bond cleavage in (CH3)3CNH2* to yield CH3C(CH2)(CH3)NH2* and H* on Ir(111) with an acetylacetonate adlayer of 3.1 ligands nm⁻², 1.61 nm² cell, acac: acetylacetonate / harmonic transition-state theory on optB88-vdW//rev-vdW-DF2 (remark: the same calculation in rev-vdW-DF2 missed its lab check on clean surfaces' barriers; the layer rearranges into a higher form than its reference, and a lower one may exist; the layer has a lower arrangement that the search missed; the search may have missed a lower arrangement of the layer; may be too fast, as any rise to the separated fragments isn't counted) / log10 k_f(200 °C) in s⁻¹: 5.8 / log10 k_f(300 °C) in s⁻¹: 7.0 / log10 k_f(400 °C) in s⁻¹: 7.9
the reaction Ru(CH2CHCH2)2(cod)* → Ru(cyclo[CCH2CH2CHCHCH2CH2CH])(CH2CHCH2)2* + H* on Ru(0001) precovered with 10.1 H per nm², 1.59 nm² cell, cod: 1,5-cyclooctadiene / harmonic transition-state theory on RPBE//rev-vdW-DF2 (remark: the search may have missed a lower arrangement of the layer; may be too fast, as any rise to the separated fragments isn't counted; the reactant is unbound in this method, so this means little) / log10 k_f(200 °C) in s⁻¹: -5.4 / log10 k_f(300 °C) in s⁻¹: -2.3 / log10 k_f(400 °C) in s⁻¹: 0.0
the reaction CoO(Cp)* → Co(Cp)* + O* on Co(0001) / harmonic transition-state theory on r2SCAN+rVV10//rev-vdW-DF2 (remark: the same calculation in rev-vdW-DF2 missed its lab check on barriers; its magnetic state may differ from rev-vdW-DF2's) / log10 k_f(200 °C) in s⁻¹: 7.3 / log10 k_f(300 °C) in s⁻¹: 8.3 / log10 k_f(400 °C) in s⁻¹: 9.1 / lg(k_rev/s⁻¹) at 300 °C, site-normalised, unit coverages: 8.4
(CH3)2NNH2* → N(CH3)2* + NH2* on (CH3)3CN-precovered Mo(110) (2.9 (CH3)3CN/nm²), slab area 1.75 × 10⁻¹⁴ cm² per cell / harmonic transition-state theory on RPBE//rev-vdW-DF2 (remark: may be too fast, as any rise to the separated fragments isn't counted; the reactant is unbound in this method, so this means little) / log10 k_f(200 °C) in s⁻¹: 4.6 / log10 k_f(300 °C) in s⁻¹: 5.9 / log10 k_f(400 °C) in s⁻¹: 6.9